crystal & symmetry & method & result \\
\hline
Mg2Ni2PtZn5 & P4/mbm & DFT-r2SCAN & V$_{zz}$ at the Mg nucleus -2.47 ×10²¹ V/m²; EFG asymmetry parameter η at the Mg site 0.49; unsigned quadrupole coupling constant (QCC) of Mg 11.9 MHz; highest-frequency Mg NQR line 3.42 MHz; V$_{zz}$ at the Ni nucleus -1.09 ×10²¹ V/m²; EFG asymmetry parameter η at the Ni site 0.40 \\
Cu2MgF6 & Pnnm & r2SCAN+U & V$_{zz}$ at the Cu nucleus -24.4 ×10²¹ V/m²; EFG asymmetry parameter η at the Cu site 0.03; unsigned quadrupole coupling constant (QCC) of Cu 130 MHz; highest-frequency Cu NQR line 64.9 MHz; V$_{zz}$ at the Mg nucleus 1.21 ×10²¹ V/m²; EFG asymmetry parameter η at the Mg site 0.04 \\
Ca$_6$MgZn & I4/mmm, tetragonal & DFT-r2SCAN & V$_{zz}$ at the Mg nucleus -0.18 ×10²¹ V/m²; EFG asymmetry parameter η at the Mg site 0.00; unsigned quadrupole coupling constant (QCC) of Mg 0.860 MHz; highest-frequency Mg NQR line 0.258 MHz; V$_{zz}$ at the Zn nucleus 1.13 ×10²¹ V/m²; EFG asymmetry parameter η at the Zn site 0.00 \\
ScMgIn & P$\bar{6}$2m, hexagonal & DFT-r2SCAN & V$_{zz}$ at the Sc nucleus 2.37 ×10²¹ V/m²; EFG asymmetry parameter η at the Sc site 0.77; unsigned quadrupole coupling constant (QCC) of Sc 12.6 MHz; highest-frequency Sc NQR line 2.53 MHz; V$_{zz}$ at the Mg nucleus -0.27 ×10²¹ V/m²; EFG asymmetry parameter η at the Mg site 0.58 \\
V4ZnGaN2 & P-6m2 & DFT-r2SCAN & V$_{zz}$ at the Zn nucleus -7.78 ×10²¹ V/m²; EFG asymmetry parameter η at the Zn site 0.06; unsigned quadrupole coupling constant (QCC) of Zn 22.9 MHz; highest-frequency Zn NQR line 6.88 MHz; V$_{zz}$ at the Ga nucleus -13.4 ×10²¹ V/m²; EFG asymmetry parameter η at the Ga site 0.07 \\
CaYIr$_4$Ge$_4$ & P4/mmm, tetragonal & DFT-r2SCAN & V$_{zz}$ at the Ca nucleus -1.92 ×10²¹ V/m²; EFG asymmetry parameter η at the Ca site 0.00; unsigned quadrupole coupling constant (QCC) of Ca 1.90 MHz; highest-frequency Ca NQR line 0.406 MHz; V$_{zz}$ at the Y nucleus -5.12 ×10²¹ V/m²; EFG asymmetry parameter η at the Y site 0.00 \\
Ca$_5$YIn$_6$ & Immm, orthorhombic & DFT-r2SCAN & V$_{zz}$ at the Y nucleus 1.10 ×10²¹ V/m²; EFG asymmetry parameter η at the Y site 0.76 \\
LuCu$_6$O$_8$Br & Fm$\bar{3}$m, cubic & DFT-r2SCAN & V$_{zz}$ at the Lu nucleus 2.34 ×10²¹ V/m²; EFG asymmetry parameter η at the Lu site 0.55; unsigned quadrupole coupling constant (QCC) of Lu 198 MHz; highest-frequency Lu NQR line 41.0 MHz; V$_{zz}$ at the Cu nucleus -6.73 ×10²¹ V/m²; EFG asymmetry parameter η at the Cu site 0.11 \\
double perovskite Sr$_2$CuOsO$_6$ & - & r2SCAN+U & V$_{zz}$ at the Sr nucleus -3.44 ×10²¹ V/m²; EFG asymmetry parameter η at the Sr site 0.00; unsigned quadrupole coupling constant (QCC) of Sr 25.4 MHz; highest-frequency Sr NQR line 4.23 MHz; V$_{zz}$ at the Cu nucleus -17.3 ×10²¹ V/m²; EFG asymmetry parameter η at the Cu site 0.00 \\
Zr$_3$NbRu$_4$ & Pmmm, orthorhombic & DFT-r2SCAN & V$_{zz}$ at the Nb nucleus 0.90 ×10²¹ V/m²; EFG asymmetry parameter η at the Nb site 0.38; unsigned quadrupole coupling constant (QCC) of Nb 6.93 MHz; highest-frequency Nb NQR line 1.14 MHz \\
Ag$_2$Cu$_2$AsO$_6$ & C2/m, monoclinic & r2SCAN+U & V$_{zz}$ at the As nucleus 1.50 ×10²¹ V/m²; EFG asymmetry parameter η at the As site 0.66; unsigned quadrupole coupling constant (QCC) of As 11.3 MHz; highest-frequency As NQR line 6.05 MHz \\
HoHTe & P-6m2 & DFT-r2SCAN & V$_{zz}$ at the H nucleus -0.38 ×10²¹ V/m²; EFG asymmetry parameter η at the H site 0.00; unsigned quadrupole coupling constant (QCC) of H 0.026 MHz; highest-frequency H NQR line 0.020 MHz; V$_{zz}$ at the Te nucleus 8.92 ×10²¹ V/m²; EFG asymmetry parameter η at the Te site 0.00 \\
RbTlSb & C2/m, monoclinic & r2SCAN+rVV10 & V$_{zz}$ at the Sb nucleus 29.2 ×10²¹ V/m²; EFG asymmetry parameter η at the Sb site 0.50; unsigned quadrupole coupling constant (QCC) of Sb 383 MHz; highest-frequency Sb NQR line 110 MHz \\
AgCd$_2$AlO$_4$ & I$\bar{4}$2m, tetragonal & DFT-r2SCAN & V$_{zz}$ at the Ag nucleus 10.3 ×10²¹ V/m²; EFG asymmetry parameter η at the Ag site 0.00; V$_{zz}$ at the Cd nucleus 3.17 ×10²¹ V/m²; EFG asymmetry parameter η at the Cd site 0.00; V$_{zz}$ at the Al nucleus 0.088 ×10²¹ V/m²; EFG asymmetry parameter η at the Al site 0.00 \\
La$_2$MgZnTe$_5$ & Cmc2$_1$, orthorhombic & r2SCAN+rVV10 & V$_{zz}$ at the Mg nucleus 0.24 ×10²¹ V/m²; EFG asymmetry parameter η at the Mg site 0.86; unsigned quadrupole coupling constant (QCC) of Mg 1.15 MHz; highest-frequency Mg NQR line 0.312 MHz; V$_{zz}$ at the Zn nucleus 3.72 ×10²¹ V/m²; EFG asymmetry parameter η at the Zn site 0.08 \\
TmAlB$_4$ & Pbam, orthorhombic & DFT-r2SCAN & V$_{zz}$ at the Al nucleus 0.78 ×10²¹ V/m²; EFG asymmetry parameter η at the Al site 0.05; unsigned quadrupole coupling constant (QCC) of Al 2.75 MHz; highest-frequency Al NQR line 0.825 MHz \\